Simulation summary

Ni in an interstitial position (Ni_i) in cubic ordered AlSb0.75As0.25 [P-43m, No. 215] (an ordered alloy) was studied in DD-RSH-CAM, where its nearest-neighbour distance dNN of Ni (neighbour: Al), charge +2 equals 2.81 Å and its nearest-neighbour distance dNN of Ni (neighbour: Al), charge +1 equals 2.74 Å.